Computed values

When D024 TiNi₃ is calculated with r2SCAN, the interband contribution to ε_2 at 3 eV is 21 and the interband contribution to ε_2 at 5 eV is 7.4.
We ran r2SCAN+rVV10 on C₁₆H₁₄CaO₈ in C2/c and found that its mean Bader basin volume V_Bader of Ca is 11.7 Å^3, its mean Bader basin volume V_Bader of H is 5.2 Å^3, its mean Bader basin volume V_Bader of C is 9.8 Å^3 and its mean Bader basin volume V_Bader of O is 17.6 Å^3.
When intermetallic Ca₄RhGa in C2/c is calculated with r2SCAN, the elastic stiffness C44 is 14.9 GPa, the elastic stiffness C55 is 10.6 GPa, the elastic stiffness C66 is 6.4 GPa, the elastic stiffness C15 is 12.1 GPa, the elastic stiffness C25 is 4.3 GPa and the elastic stiffness C35 is 0.3 GPa.
When YSc₂HfN₄ (yttrium scandium hafnium nitride) in P2/m is calculated with r2SCAN, the ρλ along the worst axis is 18.5 ×10⁻¹⁶ Ω m².
We ran r2SCAN on HfCoRu₂B (hafnium cobalt ruthenium boride) in P4/mmm and found that its Hf 5d projected DOS at the Fermi level (states/eV per Hf atom) is 0.076, its Co 3d projected DOS at the Fermi level (states/eV per Co atom) is 0.55, its Ru 4d projected DOS at the Fermi level (states/eV per Ru atom) is 0.63 and its B 2p projected DOS at the Fermi level (states/eV per B atom) is 0.036.
When Mg₂GeSe₄ in I4̄2m is calculated with r2SCAN+rVV10, the V_zz(Mg) is 0.57 ×10²¹ V/m², the asymmetry parameter of the electric field gradient at Mg is 0.00, the magnitude of the Mg quadrupole coupling constant is 2.75 MHz, the highest nuclear quadrupole resonance frequency of magnesium is 0.825 MHz, the V_zz(Ge) is 1.71 ×10²¹ V/m² and the asymmetry parameter of the electric field gradient at Ge is 0.00.
When intermetallic Mg₆AuGa₂ in Immm is calculated with r2SCAN, the interband contribution to ε_2 at 0.5 eV is 122, the interband contribution to ε_2 at 0.75 eV is 73, the interband contribution to ε_2 at 1 eV is 41, the interband contribution to ε_2 at 1.25 eV is 27, the interband contribution to ε_2 at 1.5 eV is 17 and the interband contribution to ε_2 at 2 eV is 6.2.
We ran r2SCAN on intermetallic Ni₁₂InSn₃ in P4/mmm and found that its density of states at the Fermi level with spin-orbit coupling is 0.62 per eV per atom.
We ran r2SCAN on NaPuBe₂H₈ (sodium plutonium beryllium hydride) in P3̄ and found that its magnetic moment at the Pu site is 4.33 μB.
When orthorhombic perovskite CsPbCl₃ is calculated with r2SCAN+rVV10, the cesium 5p occupation number per atom is 6.0, the occupied Cs 5p band center relative to the valence band maximum is -7.53 eV, the lead 6s occupation number per atom is 1.9, the occupied Pb 6s band center relative to the valence band maximum is -6.68 eV, the lead 6p occupation number per atom is 1.3 and the chlorine 3p occupation number per atom is 5.6.
We ran r2SCAN+U on Cs₂NpO₄ (cesium neptunium oxide) in I4/mmm and found that its oxygen 2p occupation number per atom is 4.7 and its occupied O 2p band center relative to the valence band maximum is -2.06 eV.
We ran r2SCAN on Na2Ba(SeO3)2 in P-1 and found that its energy above the ground-state hull is 65 meV atom⁻¹, its E_coh is 4.12 eV atom⁻¹ and its density is 3.90 g/cm3.